Calculated properties

Compound, Case, Functional, Remark, "IE shift vs. bare film (from bulk E_v, avg. of both faces) [eV]"
a free-standing (101) film of 8 cation layers cut from polar orthorhombic (Pca21) ZrO2, "polar axis c, with 1 H2O taken up on each face per 37 Å² cell", r²SCAN+rVV10, not checked against measurements; the bare film is only metastable; it may have no barrier to the lower form; sensitive to the arrangement of H; only metastable, 0.19
unsupported 6-cation-layer (010) slab cleaved from ferroelectric o-Hf0.5Zr0.5O2 (Pca21), "polarization along the c axis, alternating Hf/Zr layers, coverage of 2 H2O per 27 Å² on each surface", r²SCAN+rVV10, not checked against measurements; the bare film is only metastable; sensitive to the arrangement of H, -0.50
a free-standing (101) film of 5 cation layers cut from tetragonal (P42/nmc) HfO2, "indexed on a 3.6 × 3.6 × 5.2 Å cell, with 3 NH3 taken up on each face per 45 Å² cell", r²SCAN+rVV10, not checked against measurements; the bare film is only metastable; it may have no barrier to the lower form; sensitive to the arrangement of H; only metastable, -2.46
"freestanding (111) film of orthorhombic TiO2 (brookite, space group Pbca) with a thickness of 4 cation layers", "Miller indices referred to a 9.2 × 5.4 × 5.1 Å cell, 7 H2O adsorbed per 74 Å² surface cell on each side", one-shot HSE06 on r²SCAN+rVV10 orbitals and geometries, not checked against measurements; some molecules are loosely bound and turn easily; sensitive to the arrangement of H, -0.62